* SnP2O6F2 (space group P-3, no. 147): r2SCAN+rVV10 stiffness coefficient c15 -1.5 GPa
* Cs2PaBr6 (space group Fm-3m): r2SCAN+rVV10 mean atomic volume 37.4 Å³/atom
* MgCoBr4 (space group C2/m): r2SCAN+U+rVV10 shortest Co–Br bond length 2.61 Å, shortest Mg–Br bond length 2.66 Å
* La2Au6Si3 (space group P-62m, no. 189): r²SCAN La 5d PDOS per atom integrated over occupied states 2.2, normalized first moment of the occupied La 5d projected density of states about EF -3.11 eV, La 4f PDOS per atom integrated over occupied states 0.2, normalized first moment of the occupied La 4f projected density of states about EF -2.40 eV, Au 5d PDOS per atom integrated over occupied states 9.6, normalized first moment of the occupied Au 5d projected density of states about EF -5.20 eV